Calculated properties

Within r²SCAN+U, Na3InSnVO6 [C2] is found to have a ΔEf of -2.01 eV atom⁻¹.
monoclinic Cu₂Zn₃O₄ [No. 7] was studied in r²SCAN, where its crystal density equals 6.01 g/cc, its decomposition energy (negative if stable) equals 40 meV atom⁻¹, its crystal binding energy relative to isolated atoms equals 3.84 eV atom⁻¹ and its N(EF) equals 0.01 per eV per atom.
Within r²SCAN, tetragonal SrAuGaSe₃ [No. 103] is found to have a crystal density of 6.41 g/cc and a crystal binding energy relative to isolated atoms of 3.71 eV atom⁻¹.
monoclinic MoRuAs₂ [No. 4] was studied in r²SCAN+rVV10, where its ΔEf equals -0.21 eV atom⁻¹.
Within r²SCAN+rVV10, tetragonal Au₂CmBr₅ [No. 87] is found to have a crystal density of 6.93 g/cc, a decomposition energy (negative if stable) of 106 meV atom⁻¹ and a crystal binding energy relative to isolated atoms of 3.38 eV atom⁻¹.
monoclinic FeIn₄Si₅ [No. 12] was studied in r²SCAN, where its magnetization M equals 0.00 Bohr magnetons per atom.
orthorhombic Lu₂RuB₆ [No. 55] was studied in r²SCAN, where its compression modulus equals 219 GPa.
orthorhombic NaZnAl₂N₃ [No. 30] was studied in r²SCAN, where its cell volume per atom equals 11.5 Å³ per atom.
monoclinic Hf₃ZrCrFeAl₆ [No. 6] was studied in r²SCAN, where its shear elastic modulus equals 97 GPa and its Young's modulus equals 232 GPa.
Within r²SCAN+rVV10, the (001) surface of Fr2Nd2MgCdPo6 [P21/m] (remark: may be polar) is found to have a surface energy per unit area of 0.39 J/m^2.
Within r²SCAN, trigonal Nb₂Fe [No. 164] is found to have a shear elastic modulus of 40 GPa and a Young's modulus of 110 GPa.
Within r²SCAN+U+rVV10, triclinic CoCO₃F [No. 2] is found to have a maximum local magnetic moment of 2.62 Bohr magnetons.
Within r²SCAN, orthorhombic FeNi₄Al₆ [No. 71] is found to have a crystal density of 5.44 g/cc, a decomposition energy (negative if stable) of 53 meV atom⁻¹, a crystal binding energy relative to isolated atoms of 4.62 eV atom⁻¹ and a N(EF) of 0.29 per eV per atom.
Within r²SCAN, monoclinic Ag₂ScRuO₅ [No. 13] is found to have a magnetization M of 0.00 Bohr magnetons per atom.
Within r²SCAN, the (111) facet of orthorhombic Zn₂SiO₄ [No. 70] is found to have a surface energy per unit area of 0.68 J/m^2.
Within r²SCAN+rVV10, tetragonal Fr₄SnTe₄ [No. 121] is found to have a cell volume per atom of 52.0 Å³ per atom.
ZrNiCu2 [C2] was studied in r²SCAN, where its magnetization M equals 0.00 Bohr magnetons per atom.
Sr2La2NiTa2N7 [Immm] was studied in GGA-PBEsol, where its calculated Eg equals 0.00 eV.
tetragonal HoCrO₄ [No. 141] was studied in r²SCAN+U, where its ΔEf equals -2.82 eV atom⁻¹.
Within r²SCAN, monoclinic YbZnCl₅ [No. 12] is found to have a magnetization M of 0.00 Bohr magnetons per atom.
Within HSE, NaBaAlTeO6 [F-43m] is found to have a calculated Eg^dir of 2.64 eV.
tetragonal K₁₃Fe₁₇O₃₂ [No. 82] was studied in HSE, where its ΔEf equals -1.75 eV atom⁻¹.
monoclinic In₂Ge₂S₃ [No. 8] was studied in r²SCAN+rVV10, where its magnetization M equals 0.00 Bohr magnetons per atom.
orthorhombic FePd₂Se₂ [No. 72] was studied in GGA-PBEsol, where its ΔEf equals -0.32 eV atom⁻¹.